DFT results

Task: estimate the DFT-r2SCAN result for the perfect screw dislocation in GaAs in F-43m (Burgers vector 1/2⟨110⟩, line along ⟨110⟩, core structure: shuffle set, in the middle of a six-membered ring, dipole array with cores 20 Å apart) (remark: not checked against measurements).
Answer: d_min(Ga-As) at the core 2.38 angstrom and largest Ga–As bond distance in the core region 2.71 angstrom